[ωB97X-D3(BJ)] gaseous NbH(N(CH3)2)4: μ_tot = 1.85 D
[PBE0-D3(BJ)] gaseous NBr3: molecular dipole = 0.53 D, ε_HOMO = -7.72 eV, computed ε_LUMO − ε_HOMO = 4.09 eV, vibrational zero-point energy = 13.2 kJ/mol, standard molar entropy at 298 K = 331 J/(mol K), wavenumber of the strongest IR-active mode in the harmonic approximation = 607 cm⁻¹
[ωB97X-D3(BJ)] gaseous CH3N(CH3)SiH2NHSiH2NH2: μ_tot = 0.96 D
[PBE0-D3(BJ)] gaseous AuMe(thf), thf: tetrahydrofuran: molecular dipole = 4.85 D, ε_HOMO = -6.34 eV, computed ε_LUMO − ε_HOMO = 5.95 eV, vibrational zero-point energy = 407.2 kJ/mol, standard molar entropy at 298 K = 410 J/(mol K), wavenumber of the strongest IR-active mode in the harmonic approximation = 3039 cm⁻¹
[ωB97M-V without VV10//ωB97X-D3(BJ)] gaseous MoCp(allyl), name: (allyl)(cyclopentadienyl)molybdenum (remark: a ground state's spin is unsure): μ_tot = 1.74 D
[scalar-relativistic r2SCAN] an isolated pair of neutral Pd and Cd atoms, lowest electronic state found, positive if the Cd end is positive: dipole moment function μ(R) at R = 0.8 Å = 0.28 D, dipole moment function μ(R) at R = 0.9 Å = -0.45 D, dipole moment function μ(R) at R = 1 Å = -0.85 D, dipole moment function μ(R) at R = 1.1 Å = -1.20 D, dipole moment function μ(R) at R = 1.2 Å = -0.61 D, dipole moment function μ(R) at R = 1.3 Å = 0.01 D
[ωB97X-D3(BJ)] gaseous Hf(OH)Cl3: μ_tot = 2.94 D
[ωB97M-V without VV10//ωB97X-D3(BJ)] gaseous CFCl3, name: trichlorofluoromethane: μ_tot = 0.47 D, mean static electronic polarizability ⟨α⟩ = 8.53 Å3
[ωB97M-V without VV10//ωB97X-D3(BJ)] gaseous AlClBr2, name: dibromochloroaluminium: μ_tot = 0.18 D
[PBE0-D3(BJ)] gaseous C2H6: magnitude of the electric dipole moment, μ = 0.00 D, ε_HOMO = -9.56 eV, computed HOMO–LUMO separation = 9.49 eV, E_ZPE = 196.1 kJ/mol, standard molar entropy at 298 K = 228 J/(mol K)
[rev-vdW-DF2] gaseous Cr(C8H10)(CO)3 (C8H10 has SMILES Cc1cccc(C)c1), from the crystal with space group P21/m, 2 formula units per primitive cell: total dipole moment μ_tot = 6.31 D, mean Cr–C bond distance = 2.086 Å
[ωB97M-V without VV10//ωB97X-D3(BJ)] gaseous RuF2(CO)4, name: tetracarbonyldifluororuthenium: μ_tot = 5.31 D